LaLuCCl2 (P3m1) by r2SCAN+D4 -> calculated least direct gap 1.12 eV
In3SeCl7 (P3m1) by HSE06+D3 -> calculated least direct gap 3.82 eV, density 3.92 g/cm³, energy above competing phases 25 meV/atom
TlHCO2 (C2/c) by HSE06 -> calculated least direct gap 4.34 eV
RbTaCl6 (F-43m) by HSE06 -> calculated least direct gap 3.86 eV
yttrium oxycyanamide (P-3m1) by HSE06 -> calculated least direct gap 5.23 eV
K5Ti3O6F5 (P21/m) by HSE06 -> calculated least direct gap 4.32 eV
MgPH (C2) by HSE06 -> calculated least direct gap 3.34 eV
cotunnite-type stannous chloride by r²SCAN -> calculated least direct gap 3.57 eV; vs expt.: band gap = 3.9 eV